First-principles data

crystal  case  method  remark  O 1s BE (vs. E_vac of the adsorbate-free surface, one-point calibration to experiment) [eV]  XPS chemical shift of O 1s from the substrate component [eV]
ZrO2(001) (monoclinic, clean surface)  surface O atom (bonded to 3 Zr; 2.6 Å below the adsorbate-free surface's top heavy atom) beside reacted MoO2Cl2 (split into ClMoO2 (on O and Zr) and Cl (on Zr)), surface coverage 0.93 nm⁻²  PBEsol ΔSCF on r2SCAN+rVV10 geometries  its lab check passed, but had no case like this; the surface is metastable, as it has a lower form; other products may be lower  535.51  -0.31